Computed values

reaction RuO(cymene)* → Ru(cymene)* + O* on Ru(0001), cymene: p-cymene; rev-vdW-DF2; Ru-O bond length in the transition state (breaking bond): 2.50 Å; transition-state imaginary-mode wavenumber with immobile slab atoms, sign dropped: 91 cm-1; net atomic Bader charges summed over the adsorbate in the transition state: -0.45 e; zero-point energy contribution to the forward activation barrier: -0.03 eV